Calculated properties

When RhMg (B2) at Mg richness 0.8 is calculated with PBE surface energies in the Wulff construction, the percentage of {100} facets is 100 %. When GeO2 with 5% SnO2, doped with 10^19.2 cm⁻³ In, grown at 800 °C with anion share 1 and 10^−1 bar of hydrogen, annealed at 750 °C is calculated with VASP (PBEsol with hybrid band edges) (remark: hydrogen from H2 or its compound with the anion, whichever gives it the lower chemical potential), the acceptor ionisation energy is 0.118 eV. When Cu₇Zn₄S₈ (space group Cm, #8) is calculated with r2SCAN meta-GGA, the density is 4.87 g/cm3, the formation energy with respect to competing phases is 28 meV/atom, the cohesive energy is 3.51 eV per atom and the Fermi-level density of states is 0.19 per eV per atom. We ran r2SCAN+rVV10 on the (110) face of aluminium nitride (space group F4̄3m, #216) and found that its surface energy γ is 2.72 J/m2. We ran r2SCAN+U on NaNi₃O₆ (space group Cm, #8) (remark: the magnetic order is undecided) and found that its magnetization M is 0.10 μB per atom. When RaZnOSe (space group Cmcm) is calculated with HSE06 hybrid DFT, the calculated E_g (direct) is 2.68 eV. We ran r2SCAN+rVV10 on CsHf₃SnSb₄ (space group P6/mmm, #191) and found that its formation energy from the elements is -0.39 eV per atom. When the (001) surface of Mn5Fe13Ga7Ge3 (space group Pmm2) is calculated with RPBE, the adsorption energy of atomic nitrogen at the GGA-RPBE level is 0.32 eV, the adsorption energy of atomic oxygen at the GGA-RPBE level is 0.35 eV and the RPBE adsorption energy difference E_ads(N) − E_ads(O) is -0.04 eV.